rhombohedral Ag6SiWO8 (R3) by PBEsol+U -> effective mass of electrons 0.58 m_e
cubic K2WCl6 (dipotassium hexachlorotungstate) (Fm-3m) by PET-OMAD-S (machine-learned potential) -> formation energy -1.36 eV per atom [measured: formation enthalpy -1380 kJ/mol (single crystal, 298 K)]
CsLaTiNbO6 (F-43m) by SevenNet-0 (machine-learned potential) -> formation energy -2.71 eV per atom
tetragonal WSe3 (tungsten triselenide) (P-421m), +1.6% biaxial strain in the (001) plane by MACE-MPA-0+D3(BJ) (machine-learned potential) (remark: doubtful: it relaxed to a cell whose proportions differ from the given one's by over 8%) -> E_strained − E_unstrained 1.480 meV/atom, average in-plane stress (tensile positive) 0.473 GPa
trigonal BAl5N6 (P3m1) by AM05 -> calculated E_g 2.86 eV
trigonal Sn2GeSeTe2 (P-3m1) by PBE (remark: doubtful) -> isotropic shear modulus μ (Hill approximation) 32.29 GPa, E_VRH 78.22 GPa, elastic stiffness constant C11 86.23 GPa, elastic stiffness constant C12 18.77 GPa, elastic stiffness constant C13 30.85 GPa, elastic stiffness constant C33 72.72 GPa
SnS2, sheet by LDA -> average two-dimensional elastic modulus E_2D 72.75 N/m
rhombohedral Mn3SeO6 (R3) by MACE-MPA-0 (machine-learned potential) -> average volume per atom 11.9 Å^3/atom
InP (indium monophosphide), +3% biaxial strain in the (001) plane, other dimensions held by PBEsol -> E_strained − E_unstrained 18.41 meV/atom, average in-plane stress (tensile positive) 3.927 GPa
GeSe, sheet, +0.5% biaxial strain in its plane by LDA -> ionization energy 4.51 eV
monoclinic SnC3O8 (C2/m) by LDA (remark: doubtful) -> harmonic average of the effective mass of holes over crystal directions 0.621 m_e
InGaAlSb3 (Imm2) by SevenNet-0 (machine-learned potential) -> formation energy -0.14 eV per atom
trigonal MoWSeTe3 (P3m1) by rev-vdW-DF2 -> average volume per atom 24.1 Å^3/atom
GeSc2SeTe3 (Imm2), -1.2% biaxial strain in the (001) plane by PBE -> calculated minimum vertical band gap 0.381 eV
orthorhombic barium dibromide (Pnma), at 4 GPa by LDA -> calculated minimum vertical band gap 3.744 eV
tetragonal CdCaF4 (P4/mmm), -0.8% biaxial strain in the (100) plane by LDA (remark: doubtful; without LO-TO splitting) -> highest-frequency Γ mode without LO–TO splitting 414 cm⁻¹
rhombohedral Pb5Se2Te3 (R-3m) by r2SCAN -> average volume per atom 32.6 Å^3/atom
TiMoN2 (Pmm2), on the lattice of CrMoN2 by PBEsol -> electronic density of states near the Fermi level (within about 0.2 eV) 0.071 states/eV per atom
orthorhombic CoYSrO4 (Cmcm), Amm2 order with 78% unlike pairs by r2SCAN -> magnetization M 0.00 μ_B/atom
cubic ZnMoCs2F6 (Fm-3m) by MACE-MPA-0 (machine-learned potential) -> average volume per atom 24.6 Å^3/atom
trigonal GaInSb2 (P3m1), -1% biaxial strain in the (0001) plane by PET-OMat-S+D3(BJ) (machine-learned potential) -> E_strained − E_unstrained 1.886 meV/atom, average in-plane stress (tensile positive) -0.987 GPa
tetragonal TaSbSe5 (I4mm) by PBEsol -> mass per unit volume 3.707 g/cm^3, nearest-neighbor distance averaged over all atoms 2.488 angstrom, lattice parameter along the a axis 6.500 angstrom, lattice constant c 14.79 angstrom, mean bond length between the Se site and its 2 nearest neighbours 2.625 angstrom
triclinic Pt2ZnCdF12 (P-1) by PBE -> formation energy -1.70 eV per atom
trigonal Zn3CdMg2Se6 (P3m1) by PBEsol -> effective mass of electrons 0.11 m_e
tetragonal Co6TaTi (P4/mmm), -3% uniaxial strain along [100] by PBEsol -> average volume per atom 11.2 Å^3/atom
half-Heusler PtTiGe by PBEsol -> minimum optical phonon frequency ω_min at the Γ point (imaginary modes negative) 199.1 cm⁻¹, average ε_∞ 19.14, static refractive index n(0) averaged over directions 4.375, birefringence (n_e − n_o) 0.000
trigonal SnMnBa2O6 (P-3m1) by MACE-MPA-0 (machine-learned potential) -> average volume per atom 15.7 Å^3/atom
Sr2ZrPbO6 (P4/mmm) by PBE -> mass per unit volume 6.327 g/cm^3, nearest-neighbor distance averaged over all atoms 2.260 angstrom, lattice parameter along the a axis 5.946 angstrom, lattice constant c 4.228 angstrom, mean bond length between the Sr site and its 12 nearest neighbours 2.979 angstrom
cubic CoFe15 (Pm-3m), +1% uniaxial strain along [001] by PBEsol -> magnetization M 2.23 μ_B/atom
NbPtS4 (P2/m), at 2 GPa by GFN1-xTB (tight binding) -> electronic density of states near the Fermi level (within about 0.2 eV) 0.851 states/eV per atom
tetragonal Ga3Ge2 (P4/mbm) by PET-OMat-S (machine-learned potential) -> elastic stiffness constant C44 19.11 GPa, ν_VRH 0.350, longitudinal sound speed in the polycrystalline material 3.556 km/s, v_t (polycrystal) 1.707 km/s, Debye temperature Θ_D from the average sound velocity 210.1 K
trigonal PbGe7 (P3m1) by LDA -> electronic density of states near the Fermi level (within about 0.2 eV) 0.147 states/eV per atom